Computed values

Q: What does TM give for the (010) surface of FeN2 [Pnnm] (9.1 Å film)?
A: The net magnetization is 0.33 μB per atom.

Q: What does DFT (r2SCAN) give for Ni₃Pt₃Ir [R-3]?
A: The net magnetization is 0.61 μB per atom.

Q: What does HSE12s give for the (100) surface of ScFeSi [P4/nmm] (9.7 Å film)?
A: The net magnetization is 0.75 μB per atom.

Q: What does hybrid DFT (HSE06) give for a (010)-oriented film of VMoW₂O₈ (around 10 Å in thickness, indices relative to the ordered structure's axes) (remark: doubtful)?
A: The net magnetization is 0.14 μB per atom.

Task: estimate the EV93 result for a (10-10)-oriented film of AlMn₂O₆ (approximately 8 Å thick, indexed in the ordered unit cell, with Zn on the outermost Mn sites).
Answer: net magnetization 0.13 μB per atom

Q: What does DFT (r2SCAN) give for RhSc₄Mg₃ (110) [P4/mmm] (film thickness 6.9 Å) (remark: doubtful: the cells may be in different spin or electronic states, so their differences needn't come from the stated change)?
A: The net magnetization is 0.05 μB per atom.

Task: estimate the DFT (PBEsol) result for MnNbAs (10-10) [P-62m] (film thickness 11.1 Å) (remark: not the ground state; doubtful).
Answer: net magnetization 0.39 μB per atom

Task: estimate the DFT (PBEsol) result for the (11-20) surface of MnPtGe [P-6m2] (8.5 Å film).
Answer: net magnetization 1.23 μB per atom

Q: What does hybrid DFT (HSE06) give for Au₂MnMg (110) [Fm-3m] (film thickness 6.8 Å)?
A: The net magnetization is 1.18 μB per atom.

Task: estimate the DFT-LDA result for AlFeMnNb (110) [F-43m] (film thickness 10.4 Å).
Answer: net magnetization 0.39 μB per atom

Q: What does DFT (r2SCAN) give for Pd₂Co₃Fe₅ (101) [P4/mmm] (film thickness 8.1 Å)?
A: The net magnetization is 2.16 μB per atom.

Q: What does DFT (PBEsol) give for VNb₂Ti (110) [F-43m] (film thickness 9.0 Å)?
A: The net magnetization is 0.22 μB per atom.

Task: estimate the DFT (PBEsol) result for the (110) surface of Mn3P [I-4] (12.4 Å film) (remark: doubtful).
Answer: net magnetization 0.24 μB per atom

Q: What does DFT (PBEsol) give for Pd₃NiFeZr [R3m]?
A: The net magnetization is 0.56 μB per atom.

Task: estimate the DFT (PBEsol) result for RhMn₄Ta₅ (101) [P4/mmm] (film thickness 11.8 Å) (remark: doubtful: two programs disagree under PBEsol).
Answer: net magnetization 0.17 μB per atom

Q: What does DFT (r2SCAN) give for the (100) surface of GdCu2Si2 [I4/mmm] (4.0 Å film)?
A: The net magnetization is 1.42 μB per atom.

Q: What does HSE06+D3(BJ) give for a free-standing 2D crystal of V₂TiHfSe₈ [C2/m] (2 layers thick)?
A: The net magnetization is 0.22 μB per atom.

Q: What does DFT (r2SCAN) give for GaAl₃Fe₆Re₆ [Fmm2]?
A: The net magnetization is 0.99 μB per atom.

Task: estimate the DFT (PBEsol) result for Ni₂Fe (10-10) [P-62m] (film thickness 17.6 Å).
Answer: net magnetization 1.31 μB per atom

Task: estimate the hybrid DFT (HSE06) result for Pd₂Ti₃ [P4/mmm].
Answer: net magnetization 0.41 μB per atom

Q: What does DFT (r2SCAN) give for MnCo8 [I4/mmm]?
A: The net magnetization is 2.01 μB per atom.

Task: estimate the hybrid DFT (HSE06) result for the (11-20) surface of BaVRuO6 [P312] (5.1 Å film) (remark: not the ground state).
Answer: net magnetization 0.11 μB per atom

Q: What does hybrid DFT (HSE06) give for Ti3Co2Ni2Zn [Cm]?
A: The net magnetization is 0.50 μB per atom.

Q: What does hybrid DFT (HSE06) give for GaCr₂N [R3m]?
A: The net magnetization is 1.19 μB per atom.